Simulation summary

1. NiPtRu₂ (Pmm2, No. 25): MS1 density of states within about 0.2 eV of the Fermi level 0.990 states/eV per atom, mean Fermi velocity 3.661 10⁵ m/s
2. Ba₂SrZn (P4/mmm, No. 123): PET-MAD-S 1.6 (machine-learned potential) shear modulus (Hill average) 5.65 GPa, Young's modulus (Hill average) 14.81 GPa, elastic constant C11 26.93 GPa, elastic constant C12 -0.07 GPa, elastic constant C13 11.26 GPa, elastic constant C33 19.34 GPa